Computed values

[DD-PBE0] interstitial O₂ in low-density a-InGaZnO₄ (4.75 g/cm³), void-adjacent site whose q = 0 configuration is triplet O₂ bound end-on to Zn, O–Zn = 2.45 Å, distal O not metal-bound (remark: a learned potential made the glass; not checked against measurements, and a related check on crystals missed; one site in one model; includes a lasting rearrangement of the glass): U_eff = 0.67 eV